Computed values

## AuMg7 (Fm-3m)
r2SCAN results
remark: doubtful
N(E) within ~0.4 eV of E_F: 0.454 states/eV per atom

## A15 Nb3Te, Al substituting for Nb, substituted fraction x = 1/24
rev-vdW-DF2 results
N(E) within ~0.4 eV of E_F: 0.577 states/eV per atom

## CoRh3Ti4 (P4/mmm), vanadium substituting for Ti (13-fold site), substituted fraction x = 1/16
PBEsol results
N(E) within ~0.4 eV of E_F: 1.108 states/eV per atom
spin polarization near E_F: 8.74 %
maximum spin magnetic moment on a single atom: 1.033 μ_B

## MgIrAgIn (F-43m), Cu substituting for Ag, 1 in 8
MS0 results
N(E) within ~0.4 eV of E_F: 0.382 states/eV per atom

## InRh2La5 (Fmmm), Pt substituting for Rh, substituted fraction x = 1/8
HSE06 results
N(E) within ~0.4 eV of E_F: 0.859 states/eV per atom

## HfNi6Ge4 (P-6m2), Cu substituting for Ni (11-fold site), substituted fraction x = 1/18
HSE06 results
N(E) within ~0.4 eV of E_F: 0.343 states/eV per atom

## Sn2Pd9Pt (P4/mmm), Cd substituting for Sn, substituted fraction x = 1/4
PBEsol results
N(E) within ~0.4 eV of E_F: 0.973 states/eV per atom

## NbHfLaN3 (P2_1/m), neutral antisite Hf on the Nb sublattice, 24 atoms/cell
HISS results
N(E) within ~0.4 eV of E_F: 0.213 states/eV per atom

## YAu2Ga2 (Cmme), Si substituting for Ga (4-fold site), 1 in 12
r2SCAN results
N(E) within ~0.4 eV of E_F: 0.392 states/eV per atom

## Al2Ga2SrBa (P4mm), neutral Ga vacancy (site 2 of 2), 24 atoms/cell
LDA results
N(E) within ~0.4 eV of E_F: 0.499 states/eV per atom

## In2TaTi3C2 (P3m1)
r2SCAN+SOC results
N(E) within ~0.4 eV of E_F: 0.347 states/eV per atom

## TaWAl6 (Cmmm)
WC results
N(E) within ~0.4 eV of E_F: 0.387 states/eV per atom

## TaS2 (R-3m), Ru substituting for Ta, 1 in 8
r2SCAN+rVV10 results
N(E) within ~0.4 eV of E_F: 0.349 states/eV per atom

## Cu4ScLa (P6/mmm), neutral H at an interstitial site, 24 atoms/cell
PBEsol results
N(E) within ~0.4 eV of E_F: 0.682 states/eV per atom

## SnY8Sb3Te4 (R-3m), Lu substituting for Y (next to 2 Sb, 1 Sn and 3 Te), doped with 12.5% lutetium
TM results
N(E) within ~0.4 eV of E_F: 0.355 states/eV per atom

## Cu2Rh4Sc2B (I4/mmm), Al substituting for B, substituted fraction x = 1/4
HISS results
N(E) within ~0.4 eV of E_F: 0.179 states/eV per atom

## Au6Ag (P4/mmm)
LDA results
N(E) within ~0.4 eV of E_F: 0.255 states/eV per atom

## Y3FeAl3Sn2 (P-62m), neutral Fe-on-Sn antisite, 27-atom cell
HSE06 results
N(E) within ~0.4 eV of E_F: 0.356 states/eV per atom
spin polarization near E_F: 1.68 %
total magnetization of the cell: 7.458 μ_B
maximum spin magnetic moment on a single atom: 2.869 μ_B

## Zn4Mg5 (I4/mmm), Ga substituting for Zn, substituted fraction x = 1/12
HSE06 results
N(E) within ~0.4 eV of E_F: 0.299 states/eV per atom

## Sn2Se3 (R-3m), neutral Se vacancy (3-fold site), 35-atom cell
r2SCAN+D3(BJ) results
N(E) within ~0.4 eV of E_F: 0.332 states/eV per atom

## MoHf2Ba3O9 (P-3m1), neutral O vacancy (next to 1 Hf and 1 Mo), 30 atoms/cell
r2SCAN results
remark: doubtful
N(E) within ~0.4 eV of E_F: 0.132 states/eV per atom
spin polarization near E_F: 95.33 %
total magnetization of the cell: 6 μ_B

## Y4GeBiTe2 (P2/m)
r2SCAN+SOC results
N(E) within ~0.4 eV of E_F: 0.289 states/eV per atom

## triclinic WCuO4, Bi substituting for W, substituted fraction x = 1/4
PBEsol results
remark: not the ground state; doubtful: the moment doesn't fit the electron count, so bands are partly filled on this k-mesh
N(E) within ~0.4 eV of E_F: 0.318 states/eV per atom
spin polarization near E_F: -19.61 %
total magnetization of the cell: 2.818 μ_B
maximum spin magnetic moment on a single atom: 0.631 μ_B

## Pt3V (Pm-3m), Ti substituting for vanadium, substituted fraction x = 1/8
HSE12s results
N(E) within ~0.4 eV of E_F: 0.411 states/eV per atom
spin polarization near E_F: 28.78 %
total magnetization of the cell: 8.936 μ_B
maximum spin magnetic moment on a single atom: 1.964 μ_B